{"formula": "ZnBe2Te3", "sg": "Cc, #9", "xc": "HSE06 with spin-orbit coupling where it matters, at 300 K", "density-of-states mass of the holes in HSE06 [mₑ]": 0.60}
{"formula": "CsHoTe2", "sg": "P6_3/mmc, #194", "xc": "r2SCAN+rVV10", "lattice thermal conductivity along a at 300 K by the Boltzmann equation in r2SCAN [W/(m K)]": 2.28, "lattice thermal conductivity along b at 300 K by the Boltzmann equation in r2SCAN [W/(m K)]": 2.28, "lattice thermal conductivity along c at 300 K by the Boltzmann equation in r2SCAN [W/(m K)]": 1.56, "free path beyond which half of the heat is carried at 300 K by the Boltzmann equation in r2SCAN [nm]": 15.8, "mean lattice thermal conductivity with one isotope of each element at 300 K by the Boltzmann equation in r2SCAN [W/(m K)]": 2.05, "share of the heat-carrying phonons' scattering that is by four-phonon collisions at 300 K by the Boltzmann equation in r2SCAN [%]": 8.0}
{"formula": "Fe3Pd8", "sg": "C2/m", "case": "(112) surface", "xc": "DFT (r2SCAN)", "work function [eV]": 4.65}
{"formula": "Sr3LaMn2O8", "sg": "Amm2", "xc": "DFT (r2SCAN)", "formation energy [eV per atom]": -2.92}